{"compound": "amorphous 90.5Al2O3–9.5HfO2 (mol%)", "method": "r²SCAN+rVV10", "remark": "a learned potential made the glass", "isochoric specific heat capacity from harmonic phonons at 100 K [kJ/(kg K)]": 0.196, "isochoric specific heat capacity from harmonic phonons at 150 K [kJ/(kg K)]": 0.349, "isochoric specific heat capacity from harmonic phonons at 200 K [kJ/(kg K)]": 0.487, "isochoric specific heat capacity from harmonic phonons at 250 K [kJ/(kg K)]": 0.601, "isochoric specific heat capacity from harmonic phonons at 300 K [kJ/(kg K)]": 0.692, "isochoric specific heat capacity from harmonic phonons at 400 K [kJ/(kg K)]": 0.816}
{"compound": "amorphous 80SnO2–14ZrO2–6GeO2 (mol%)", "method": "r²SCAN+rVV10", "remark": "a learned potential made the glass", "isochoric specific heat capacity from harmonic phonons at 500 K [kJ/(kg K)]": 0.461, "isochoric specific heat capacity from harmonic phonons at 600 K [kJ/(kg K)]": 0.477}
{"compound": "amorphous 32.8B2O3–50.7SiO2–16.4Na2O (mol%)", "method": "r²SCAN+rVV10", "remark": "a learned potential made the glass", "isochoric specific heat capacity from harmonic phonons at 100 K [kJ/(kg K)]": 0.356, "isochoric specific heat capacity from harmonic phonons at 150 K [kJ/(kg K)]": 0.514, "isochoric specific heat capacity from harmonic phonons at 200 K [kJ/(kg K)]": 0.645, "isochoric specific heat capacity from harmonic phonons at 250 K [kJ/(kg K)]": 0.755, "isochoric specific heat capacity from harmonic phonons at 300 K [kJ/(kg K)]": 0.849, "isochoric specific heat capacity from harmonic phonons at 400 K [kJ/(kg K)]": 0.997}
{"compound": "amorphous 48.1MgO–19.6Al2O3–25.3SiO2–7Na2O (mol%)", "method": "r²SCAN+rVV10", "remark": "a learned potential made the glass", "isochoric specific heat capacity from harmonic phonons at 100 K [kJ/(kg K)]": 0.286, "isochoric specific heat capacity from harmonic phonons at 150 K [kJ/(kg K)]": 0.468, "isochoric specific heat capacity from harmonic phonons at 200 K [kJ/(kg K)]": 0.618, "isochoric specific heat capacity from harmonic phonons at 250 K [kJ/(kg K)]": 0.737, "isochoric specific heat capacity from harmonic phonons at 300 K [kJ/(kg K)]": 0.830, "isochoric specific heat capacity from harmonic phonons at 400 K [kJ/(kg K)]": 0.959}
{"compound": "amorphous 71SiO2–29Al2O3 (mol%)", "method": "r²SCAN+rVV10", "remark": "a learned potential made the glass", "isochoric specific heat capacity from harmonic phonons at 500 K [kJ/(kg K)]": 0.989, "isochoric specific heat capacity from harmonic phonons at 600 K [kJ/(kg K)]": 1.05}
{"compound": "W58Ta37Y5 glass", "method": "r2SCAN", "remark": "a learned potential made the glass; some cells are partly ordered", "isochoric specific heat capacity from harmonic phonons at 500 K [kJ/(kg K)]": 0.138, "isochoric specific heat capacity from harmonic phonons at 600 K [kJ/(kg K)]": 0.139}
{"compound": "amorphous Si70Y30 oxide", "method": "r²SCAN+rVV10", "remark": "a learned potential made the glass", "isochoric specific heat capacity from harmonic phonons at 500 K [kJ/(kg K)]": 0.764, "isochoric specific heat capacity from harmonic phonons at 600 K [kJ/(kg K)]": 0.807}
{"compound": "amorphous Ta62Cu23Ir8Pt7", "method": "r2SCAN", "remark": "a learned potential made the glass; some cells are partly ordered", "isochoric specific heat capacity from harmonic phonons at 500 K [kJ/(kg K)]": 0.158, "isochoric specific heat capacity from harmonic phonons at 600 K [kJ/(kg K)]": 0.158}
{"compound": "amorphous 84La2O3–16Al2O3 (mol%)", "method": "r²SCAN+rVV10", "remark": "a learned potential made the glass", "isochoric specific heat capacity from harmonic phonons at 100 K [kJ/(kg K)]": 0.181, "isochoric specific heat capacity from harmonic phonons at 150 K [kJ/(kg K)]": 0.253, "isochoric specific heat capacity from harmonic phonons at 200 K [kJ/(kg K)]": 0.301, "isochoric specific heat capacity from harmonic phonons at 250 K [kJ/(kg K)]": 0.333, "isochoric specific heat capacity from harmonic phonons at 300 K [kJ/(kg K)]": 0.356, "isochoric specific heat capacity from harmonic phonons at 400 K [kJ/(kg K)]": 0.383}
{"compound": "amorphous Si11Se89", "method": "r²SCAN+rVV10", "remark": "a learned potential made the glass", "isochoric specific heat capacity from harmonic phonons at 100 K [kJ/(kg K)]": 0.229, "isochoric specific heat capacity from harmonic phonons at 150 K [kJ/(kg K)]": 0.271, "isochoric specific heat capacity from harmonic phonons at 200 K [kJ/(kg K)]": 0.295, "isochoric specific heat capacity from harmonic phonons at 250 K [kJ/(kg K)]": 0.309, "isochoric specific heat capacity from harmonic phonons at 300 K [kJ/(kg K)]": 0.317, "isochoric specific heat capacity from harmonic phonons at 400 K [kJ/(kg K)]": 0.326}
{"compound": "amorphous 60.4In2O3–12.6Ga2O3–19.8ZnO–7.2Al2O3 (mol%)", "method": "r²SCAN+rVV10", "remark": "a learned potential made the glass", "isochoric specific heat capacity from harmonic phonons at 500 K [kJ/(kg K)]": 0.462, "isochoric specific heat capacity from harmonic phonons at 600 K [kJ/(kg K)]": 0.476}
{"compound": "amorphous Sb22Ge20Se58", "method": "r²SCAN+rVV10", "remark": "a learned potential made the glass", "isochoric specific heat capacity from harmonic phonons at 100 K [kJ/(kg K)]": 0.208, "isochoric specific heat capacity from harmonic phonons at 150 K [kJ/(kg K)]": 0.243, "isochoric specific heat capacity from harmonic phonons at 200 K [kJ/(kg K)]": 0.260, "isochoric specific heat capacity from harmonic phonons at 250 K [kJ/(kg K)]": 0.269, "isochoric specific heat capacity from harmonic phonons at 300 K [kJ/(kg K)]": 0.274, "isochoric specific heat capacity from harmonic phonons at 400 K [kJ/(kg K)]": 0.279}
{"compound": "amorphous As37S39Se24", "method": "r²SCAN+rVV10", "remark": "a learned potential made the glass", "isochoric specific heat capacity from harmonic phonons at 500 K [kJ/(kg K)]": 0.408, "isochoric specific heat capacity from harmonic phonons at 600 K [kJ/(kg K)]": 0.412}
{"compound": "amorphous As28Ge17Se55", "method": "r²SCAN+rVV10", "remark": "a learned potential made the glass", "isochoric specific heat capacity from harmonic phonons at 100 K [kJ/(kg K)]": 0.220, "isochoric specific heat capacity from harmonic phonons at 150 K [kJ/(kg K)]": 0.265, "isochoric specific heat capacity from harmonic phonons at 200 K [kJ/(kg K)]": 0.288, "isochoric specific heat capacity from harmonic phonons at 250 K [kJ/(kg K)]": 0.300, "isochoric specific heat capacity from harmonic phonons at 300 K [kJ/(kg K)]": 0.307, "isochoric specific heat capacity from harmonic phonons at 400 K [kJ/(kg K)]": 0.315}
{"compound": "Cu22.5Nb22.5Ti22.5Zr22.5Co10 glass", "method": "r2SCAN", "remark": "a learned potential made the glass", "isochoric specific heat capacity from harmonic phonons at 100 K [kJ/(kg K)]": 0.228, "isochoric specific heat capacity from harmonic phonons at 150 K [kJ/(kg K)]": 0.282, "isochoric specific heat capacity from harmonic phonons at 200 K [kJ/(kg K)]": 0.307, "isochoric specific heat capacity from harmonic phonons at 250 K [kJ/(kg K)]": 0.320, "isochoric specific heat capacity from harmonic phonons at 300 K [kJ/(kg K)]": 0.327, "isochoric specific heat capacity from harmonic phonons at 400 K [kJ/(kg K)]": 0.334}
{"compound": "Co71P18Y11 glass", "method": "r2SCAN", "remark": "a learned potential made the glass", "isochoric specific heat capacity from harmonic phonons at 100 K [kJ/(kg K)]": 0.235, "isochoric specific heat capacity from harmonic phonons at 150 K [kJ/(kg K)]": 0.316, "isochoric specific heat capacity from harmonic phonons at 200 K [kJ/(kg K)]": 0.359, "isochoric specific heat capacity from harmonic phonons at 250 K [kJ/(kg K)]": 0.383, "isochoric specific heat capacity from harmonic phonons at 300 K [kJ/(kg K)]": 0.398, "isochoric specific heat capacity from harmonic phonons at 400 K [kJ/(kg K)]": 0.413}
{"compound": "amorphous Hf52La37Al11 oxide", "method": "r²SCAN+rVV10", "remark": "a learned potential made the glass", "isochoric specific heat capacity from harmonic phonons at 100 K [kJ/(kg K)]": 0.139, "isochoric specific heat capacity from harmonic phonons at 150 K [kJ/(kg K)]": 0.201, "isochoric specific heat capacity from harmonic phonons at 200 K [kJ/(kg K)]": 0.248, "isochoric specific heat capacity from harmonic phonons at 250 K [kJ/(kg K)]": 0.282, "isochoric specific heat capacity from harmonic phonons at 300 K [kJ/(kg K)]": 0.306, "isochoric specific heat capacity from harmonic phonons at 400 K [kJ/(kg K)]": 0.337}
{"compound": "Cu50Nb12.5Ni12.5Ti12.5Zr12.5 glass", "method": "r2SCAN", "remark": "a learned potential made the glass", "isochoric specific heat capacity from harmonic phonons at 100 K [kJ/(kg K)]": 0.233, "isochoric specific heat capacity from harmonic phonons at 150 K [kJ/(kg K)]": 0.294, "isochoric specific heat capacity from harmonic phonons at 200 K [kJ/(kg K)]": 0.322, "isochoric specific heat capacity from harmonic phonons at 250 K [kJ/(kg K)]": 0.337, "isochoric specific heat capacity from harmonic phonons at 300 K [kJ/(kg K)]": 0.345, "isochoric specific heat capacity from harmonic phonons at 400 K [kJ/(kg K)]": 0.354}
{"compound": "amorphous 74.2HfO2–13.8Ta2O5–11.9Al2O3 (mol%)", "method": "r²SCAN+rVV10", "remark": "a learned potential made the glass", "isochoric specific heat capacity from harmonic phonons at 500 K [kJ/(kg K)]": 0.362, "isochoric specific heat capacity from harmonic phonons at 600 K [kJ/(kg K)]": 0.376}
{"compound": "amorphous 70B2O3–30P2O5 (mol%)", "method": "r²SCAN+rVV10", "remark": "a learned potential made the glass", "isochoric specific heat capacity from harmonic phonons at 100 K [kJ/(kg K)]": 0.282, "isochoric specific heat capacity from harmonic phonons at 150 K [kJ/(kg K)]": 0.433, "isochoric specific heat capacity from harmonic phonons at 200 K [kJ/(kg K)]": 0.573, "isochoric specific heat capacity from harmonic phonons at 250 K [kJ/(kg K)]": 0.697, "isochoric specific heat capacity from harmonic phonons at 300 K [kJ/(kg K)]": 0.805, "isochoric specific heat capacity from harmonic phonons at 400 K [kJ/(kg K)]": 0.981}
{"compound": "amorphous Si0.49Y0.3Al0.21O1.023N0.481", "method": "r²SCAN+rVV10", "remark": "a learned potential made the glass", "isochoric specific heat capacity from harmonic phonons at 100 K [kJ/(kg K)]": 0.203, "isochoric specific heat capacity from harmonic phonons at 150 K [kJ/(kg K)]": 0.325, "isochoric specific heat capacity from harmonic phonons at 200 K [kJ/(kg K)]": 0.429, "isochoric specific heat capacity from harmonic phonons at 250 K [kJ/(kg K)]": 0.515, "isochoric specific heat capacity from harmonic phonons at 300 K [kJ/(kg K)]": 0.584, "isochoric specific heat capacity from harmonic phonons at 400 K [kJ/(kg K)]": 0.682}
{"compound": "amorphous Ge44Sb14Se29Te13", "method": "r²SCAN+rVV10", "remark": "a learned potential made the glass", "isochoric specific heat capacity from harmonic phonons at 500 K [kJ/(kg K)]": 0.277, "isochoric specific heat capacity from harmonic phonons at 600 K [kJ/(kg K)]": 0.279}
{"compound": "amorphous Si60B40 oxynitride with 48% N", "method": "r²SCAN+rVV10", "remark": "a learned potential made the glass", "isochoric specific heat capacity from harmonic phonons at 100 K [kJ/(kg K)]": 0.216, "isochoric specific heat capacity from harmonic phonons at 150 K [kJ/(kg K)]": 0.372, "isochoric specific heat capacity from harmonic phonons at 200 K [kJ/(kg K)]": 0.515, "isochoric specific heat capacity from harmonic phonons at 250 K [kJ/(kg K)]": 0.643, "isochoric specific heat capacity from harmonic phonons at 300 K [kJ/(kg K)]": 0.754, "isochoric specific heat capacity from harmonic phonons at 400 K [kJ/(kg K)]": 0.929}
{"compound": "amorphous 90.5In2O3–9.5SnO2 (mol%)", "method": "r²SCAN+rVV10", "remark": "a learned potential made the glass", "isochoric specific heat capacity from harmonic phonons at 500 K [kJ/(kg K)]": 0.413, "isochoric specific heat capacity from harmonic phonons at 600 K [kJ/(kg K)]": 0.424}
{"compound": "amorphous Sb15Te56S20Se9", "method": "r²SCAN+rVV10", "remark": "a learned potential made the glass", "isochoric specific heat capacity from harmonic phonons at 500 K [kJ/(kg K)]": 0.238, "isochoric specific heat capacity from harmonic phonons at 600 K [kJ/(kg K)]": 0.239}
{"compound": "amorphous As5Se68Te27", "method": "r²SCAN+rVV10", "remark": "a learned potential made the glass", "isochoric specific heat capacity from harmonic phonons at 500 K [kJ/(kg K)]": 0.268, "isochoric specific heat capacity from harmonic phonons at 600 K [kJ/(kg K)]": 0.269}
{"compound": "amorphous 68.1In2O3–31.9GeO2 (mol%)", "method": "r²SCAN+rVV10", "remark": "a learned potential made the glass", "isochoric specific heat capacity from harmonic phonons at 500 K [kJ/(kg K)]": 0.441, "isochoric specific heat capacity from harmonic phonons at 600 K [kJ/(kg K)]": 0.454}
{"compound": "amorphous Ge32Sb16Se31Te21", "method": "r²SCAN+rVV10", "remark": "a learned potential made the glass", "isochoric specific heat capacity from harmonic phonons at 100 K [kJ/(kg K)]": 0.200, "isochoric specific heat capacity from harmonic phonons at 150 K [kJ/(kg K)]": 0.231, "isochoric specific heat capacity from harmonic phonons at 200 K [kJ/(kg K)]": 0.244, "isochoric specific heat capacity from harmonic phonons at 250 K [kJ/(kg K)]": 0.251, "isochoric specific heat capacity from harmonic phonons at 300 K [kJ/(kg K)]": 0.256, "isochoric specific heat capacity from harmonic phonons at 400 K [kJ/(kg K)]": 0.260}
{"compound": "amorphous Co57Cr30B13", "method": "r2SCAN", "remark": "a learned potential made the glass", "isochoric specific heat capacity from harmonic phonons at 500 K [kJ/(kg K)]": 0.470, "isochoric specific heat capacity from harmonic phonons at 600 K [kJ/(kg K)]": 0.477}
{"compound": "amorphous Co74B20P6", "method": "r2SCAN", "remark": "a learned potential made the glass", "isochoric specific heat capacity from harmonic phonons at 500 K [kJ/(kg K)]": 0.493, "isochoric specific heat capacity from harmonic phonons at 600 K [kJ/(kg K)]": 0.501}
{"compound": "amorphous 63.9Ta2O5–27.9HfO2–8.2SiO2 (mol%)", "method": "r²SCAN+rVV10", "remark": "a learned potential made the glass", "isochoric specific heat capacity from harmonic phonons at 100 K [kJ/(kg K)]": 0.125, "isochoric specific heat capacity from harmonic phonons at 150 K [kJ/(kg K)]": 0.184, "isochoric specific heat capacity from harmonic phonons at 200 K [kJ/(kg K)]": 0.231, "isochoric specific heat capacity from harmonic phonons at 250 K [kJ/(kg K)]": 0.266, "isochoric specific heat capacity from harmonic phonons at 300 K [kJ/(kg K)]": 0.293, "isochoric specific heat capacity from harmonic phonons at 400 K [kJ/(kg K)]": 0.329}
{"compound": "amorphous 56Ta2O5–44Sc2O3 (mol%)", "method": "r²SCAN+rVV10", "remark": "a learned potential made the glass", "isochoric specific heat capacity from harmonic phonons at 100 K [kJ/(kg K)]": 0.148, "isochoric specific heat capacity from harmonic phonons at 150 K [kJ/(kg K)]": 0.226, "isochoric specific heat capacity from harmonic phonons at 200 K [kJ/(kg K)]": 0.287, "isochoric specific heat capacity from harmonic phonons at 250 K [kJ/(kg K)]": 0.333, "isochoric specific heat capacity from harmonic phonons at 300 K [kJ/(kg K)]": 0.367, "isochoric specific heat capacity from harmonic phonons at 400 K [kJ/(kg K)]": 0.411}